Computed values

DFT-PBEsol run on Sn2La in Cmce finished: computed Eg = 0.00 eV
rVV10 run on MoSeTe in P-6m2, applied [11-20]–[0001] shear of +4.5% finished: average nearest-neighbor distance = 2.667 Å, shortest Mo–neighbor distance in the first coordination shell = 2.594 Å, maximum distance from Mo to its first-shell neighbors = 2.746 Å